Computed values

When antipolar orthorhombic (Pbca) ZrO2 with Lu on 6.25% of the cation sites and compensating vacancies on 1.56% of the O sites (stress-free, one quasi-random Zr30Lu2O63 cell) is calculated with r²SCAN+rVV10, the cell volume normalized per cation site is 33.90 Å3.

We ran r²SCAN+rVV10 on polar orthorhombic (Pca21) ZrO2 with La on 12.5% of the cation sites, Ge on 6.25% of the cation sites and compensating vacancies on 3.12% of the O sites (stress-free, one quasi-random Zr26La4Ge2O62 cell, lowest unconstrained path found for polarization reversal in 32 formula units) (remark: the polar phase is strongly distorted; a more distorted form of the stress-free polar phase is lower) and found that its transition-state cell volume normalised by the number of cation sites is 35.29 Å3 and its calculated band gap (at the transition state) is 3.77 eV.

We ran r²SCAN+rVV10 on the polar Pca2₁ phase of Hf$_{0.5}$Zr$_{0.5}$O$_{2}$ with 12.5 cat.% Sb and compensating vacancies on 3.12% of O sites (fully relaxed, one Hf$_{14}$Zr$_{14}$Sb$_{4}$O$_{62}$ SQS, lowest unconstrained polarization switching pathway found for 32 f.u.) and found that its transition-state cell volume normalised by the number of cation sites is 34.26 Å3 and its calculated band gap (at the transition state) is 2.79 eV.

When polar orthorhombic (Pca21) HfO2 with uncompensated vacancies on 3.12% of the O sites (clamped to the polar phase's (001) plane at 0% biaxial strain, in its own lowest orientation, Hf32O62 cell) is calculated with r²SCAN+rVV10, the cell volume normalized per cation site is 32.95 Å3 and the mean in-plane stress (tensile positive) is 0.0 GPa.

When the polar Pca2₁ phase of HfO$_{2}$ with 3.12 cat.% Mg and compensating vacancies on 1.56% of O sites ((001) epitaxial film, biaxial strain of +1%, alloy modelled by one Hf$_{31}$MgO$_{63}$ SQS, spatially uniform switching by oxygen transit through the metal planes, via Pbcm) is calculated with r²SCAN+rVV10, the transition-state cell volume normalised by the number of cation sites is 32.70 Å3 and the calculated band gap (at the transition state) is 3.85 eV.

We ran r²SCAN+rVV10 on In-doped wurtzite Al$_{0.83}$Sc$_{0.17}$N with In on 16.7% of cation sites (fully relaxed, one Al$_{32}$Sc$_{8}$In$_{8}$N$_{48}$ SQS, uniform switching through the layered hexagonal (P6_3/mmc) structure) and found that its transition-state cell volume normalised by the number of cation sites is 22.29 Å3, its transition-state c/a ratio is 1.277 and its calculated band gap (at the transition state) is 2.48 eV.

We ran r²SCAN+rVV10 on polar orthorhombic (Pca21) ZrO2 with Sc on 6.25% of the cation sites and compensating vacancies on 1.56% of the O sites ((111) film at -2% biaxial strain, one quasi-random Zr30Sc2O63 cell) and found that its cell volume normalized per cation site is 33.14 Å3, its mean polar shift of the anions from ideal fluorite positions is 0.285 Å and its mean in-plane stress (tensile positive) is -7.9 GPa.

When the polar Pca2₁ phase of ZrO$_{2}$ with 3.12 cat.% Ba and compensating vacancies on 1.56% of O sites ((001) growth plane, -3% biaxial strain, disorder represented by a single quasi-random Zr$_{31}$BaO$_{63}$ supercell) is calculated with r²SCAN+rVV10, the cell volume normalized per cation site is 32.87 Å3, the mean polar shift of the anions from ideal fluorite positions is 0.321 Å and the mean in-plane stress (tensile positive) is -13.9 GPa.

We ran r²SCAN+rVV10 on wurtzite AlN with Lu on 16.7% of the cation sites ((0001) film at -2% biaxial strain, one quasi-random Al40Lu8N48 cell) and found that its cell volume normalized per cation site is 21.94 Å3, its lattice constant ratio (c/a) is 1.632, its mean wurtzite internal parameter u is 0.3791 and its mean in-plane stress (tensile positive) is -8.0 GPa.

We ran r²SCAN+rVV10 on tetragonal (P42/nmc) ZrO2 with Si on 12.5% of the cation sites, with the dopants filling adjacent cation planes in turn, normal to the polar phase's a axis (stress-free, Zr28Si4O64 cell) (remark: the tetragonal cell is distorted, and is tetragonal only on average) and found that its cell volume normalized per cation site is 33.36 Å3.

We ran r²SCAN+rVV10 on Sr/Sn co-substituted AlN in the layered hexagonal phase, kept flat, with cation-site fractions of 4.17% and 4.17%, respectively (no applied stress, one SQS realization with cell contents Al$_{44}$Sr$_{2}$Sn$_{2}$N$_{48}$) and found that its cell volume normalized per cation site is 20.56 Å3 and its lattice constant ratio (c/a) is 1.273.

When barium-doped HfO$_{2}$, monoclinic P21/c polymorph, 3.12% cation-site substitution, 1.56% of O sites vacant as compensation (film constrained in plane to the (111) net of the polar phase, biaxially strained by -2%, own lowest-energy orientation, alloy modeled by one Hf$_{31}$BaO$_{63}$ SQS) is calculated with r²SCAN+rVV10 (remark: the monoclinic phase is strongly distorted), the cell volume normalized per cation site is 34.41 Å3 and the mean in-plane stress (tensile positive) is -3.1 GPa.

We ran r²SCAN+rVV10 on polar orthorhombic (Pca21) HfO$_{2}$ with La on 3.12% of the cation sites and F on 1.56% of the anion sites (no applied stress, one SQS realization with cell contents Hf$_{31}$LaO$_{63}$F) and found that its cell volume normalized per cation site is 33.51 Å3 and its mean polar shift of the anions from ideal fluorite positions is 0.287 Å.

We ran r²SCAN+rVV10 on the polar Pca2₁ phase of ZrO$_{2}$ with 6.25 cat.% Al and compensating vacancies on 1.56% of O sites ((111) film, 0% biaxial strain, Zr$_{30}$Al$_{2}$O$_{63}$ SQS cell, homogeneous polarization switching with polar and spacer layers interchanged) and found that its transition-state cell volume normalised by the number of cation sites is 33.79 Å3 and its calculated band gap (at the transition state) is 4.06 eV.

We ran r²SCAN+rVV10 on polar orthorhombic (Pca21) HfO2 with Y on 12.5% of the cation sites and F on 6.25% of the anion sites (stress-free, one quasi-random Hf28Y4O60F4 cell, uniform polarization reversal with oxygen crossing the cation planes, through Pbcm) and found that its transition-state cell volume normalised by the number of cation sites is 33.32 Å3 and its calculated band gap (at the transition state) is 4.69 eV.

When B-doped wurtzite AlN with B on 16.7% of cation sites ((0001) film biaxially strained by +2%, one Al$_{40}$B$_{8}$N$_{48}$ SQS, P reversal in 48 f.u., lowest path found, path unconstrained) is calculated with r²SCAN+rVV10, the transition-state cell volume normalised by the number of cation sites is 19.87 Å3, the transition-state c/a ratio is 1.573 and the calculated band gap (at the transition state) is 4.33 eV.

When wurtzite Zn0.67Mg0.33O with Na on 4.17% of the cation sites and compensating vacancies on 2.08% of the O sites (stress-free, one quasi-random Zn30Mg16Na2O47 cell) is calculated with r²SCAN+rVV10, the cell volume normalized per cation site is 23.74 Å3, the lattice constant ratio (c/a) is 1.583 and the mean wurtzite internal parameter u is 0.3875.

When cation-codoped polar orthorhombic ZrO$_{2}$ containing Mg (3.12% of cation sites) and Mo (3.12% of cation sites) (no applied stress, one SQS realization with cell contents Zr$_{30}$MgMoO$_{64}$) is calculated with r²SCAN+rVV10, the cell volume normalized per cation site is 33.76 Å3 and the mean polar shift of the anions from ideal fluorite positions is 0.280 Å.

When antipolar orthorhombic (Pbca) HfO2 with Zr on 50% of the cation sites, with the dopants filling adjacent cation planes in turn, normal to the polar phase's b axis (stress-free, Hf16Zr16O64 cell) is calculated with r²SCAN+rVV10, the cell volume normalized per cation site is 33.25 Å3.

When the polar Pca2₁ phase of Hf$_{0.5}$Zr$_{0.5}$O$_{2}$ with 6.25 cat.% La and compensating vacancies on 1.56% of O sites (ε = +1% (biaxial), (111) film, Hf$_{15}$Zr$_{15}$La$_{2}$O$_{63}$ SQS supercell, uniform P reversal along the tetragonal-mediated path) is calculated with r²SCAN+rVV10 (remark: the tetragonal structure is no minimum here, so the path may pass by others), the transition-state cell volume normalised by the number of cation sites is 34.41 Å3 and the calculated band gap (at the transition state) is 3.82 eV.

When wurtzite Al0.75Sc0.25N with Ga on 16.7% of the cation sites ((0001) film at -1% biaxial strain, one quasi-random Al28Sc12Ga8N48 cell) is calculated with r²SCAN+rVV10, the cell volume normalized per cation site is 22.55 Å3, the lattice constant ratio (c/a) is 1.596, the mean wurtzite internal parameter u is 0.3840 and the mean in-plane stress (tensile positive) is -3.6 GPa.

When the ferroelectric orthorhombic phase of HfO$_{2}$ with 25% Zr on cation sites, the dopants filling neighbouring cation layers perpendicular to [010] one after another (shift-across path via Pbcm (O crosses the cation planes), homogeneous reversal, Hf$_{24}$Zr$_{8}$O$_{64}$ cell, zero stress) is calculated with r²SCAN+rVV10, the transition-state cell volume normalised by the number of cation sites is 32.45 Å3 and the calculated band gap (at the transition state) is 4.73 eV.

When cubic rocksalt (B1) GaN with magnesium and niobium substituting 8.33% and 4.17% of the cations, respectively (no applied stress, one SQS realization with cell contents Ga$_{42}$Mg$_{4}$Nb$_{2}$N$_{48}$) is calculated with r²SCAN+rVV10, the cell volume normalized per cation site is 18.99 Å3.

When layered hexagonal (held flat) ZnO (clamped to the wurtzite phase's (0001) plane at +3% biaxial strain) is calculated with r²SCAN+rVV10, the cell volume normalized per cation site is 22.05 Å3, the lattice constant ratio (c/a) is 1.389 and the mean in-plane stress (tensile positive) is -8.1 GPa.